Q: What does PBE give for the (010) facet of PdNiSi2 (P2_1/m) (5.1 Å thick)?
A: The near-Fermi-level density of states (DOS, window half-width ≈ 0.2 eV) is 0.372 states/eV per atom.

Task: estimate the PBE result for the (100) facet of PdAg3 (Pnnm) (5.0 Å thick).
Answer: E_surf 0.9 J m⁻²

Q: What does HSEsol give for a neutral Sc-on-Y antisite in YSc2InN4 (P2/m) (32-atom cell)?
A: The calculated maximum gap around the Fermi energy is 1.804 eV and the calculated energy separation between the highest filled and lowest empty states is 1.804 eV.

Q: What does HSEsol give for the (11-20) facet of NaYF4 (R-3m) (7.7 Å thick)?
A: The E_vac − E_CBM is 1.1 eV.

Task: estimate the PBEsol result for the (10-10) facet of LuF3 (P-3m1) (9.9 Å thick).
Answer: ionization potential (IP) 9.0 eV

Q: What does PBEsol give for the (11-20) facet of 4H-ZnS (P6_3mc) (5.7 Å thick)?
A: The E_vac − E_CBM is 3.5 eV.
As measured, ZnS (phase not stated) has an electron affinity of 3.9 eV (300 K).

Task: estimate the r2SCAN result for Co9S8 (I4/mmm).
Answer: near-Fermi-level density of states (DOS, window half-width ≈ 0.4 eV) 0.430 states/eV per atom

Task: estimate the PBEsol result for MoW2N3 (R32).
Answer: near-Fermi-level density of states (DOS, window half-width ≈ 0.4 eV) 0.534 states/eV per atom